DFT results

[HSE06] MoTaSnS6 (P3m1), at a pressure of 1.5 GPa: density of states within about 0.2 eV of the Fermi level = 0.211 states/eV per atom
[r²SCAN+rVV10] Ge2MnTe4 (R-3m): density of states within about 0.2 eV of the Fermi level = 0.417 states/eV per atom, spin polarisation near the Fermi level = 59.35 %, largest spin moment on one atom = 3.896 μB
[TPSS] Cs2LiMnCl6 (Fm-3m): density of states within about 0.2 eV of the Fermi level = 0.353 states/eV per atom, spin polarisation near the Fermi level = 100 %, largest spin moment on one atom = 3.734 μB
[r²SCAN-L] AuTa2 (C2/m), same cell size and shape as V2Au: density of states within about 0.2 eV of the Fermi level = 0.720 states/eV per atom
[GGA-PBEsol] BaPdGa6 (P4/mmm), -1% biaxial strain in the (001) plane (remark: doubtful): density of states within about 0.2 eV of the Fermi level = 0.315 states/eV per atom
[SCAN+rVV10] CuAg (R-3m): density of states within about 0.2 eV of the Fermi level = 0.271 states/eV per atom, mean Fermi velocity = 12.81 10⁵ m/s
[MGGAC] AuCu6In (P-6m2): density of states within about 0.2 eV of the Fermi level = 0.213 states/eV per atom
[MS-B86bl] AuAg (R-3m): density of states within about 0.2 eV of the Fermi level = 0.272 states/eV per atom, mean Fermi velocity = 13.46 10⁵ m/s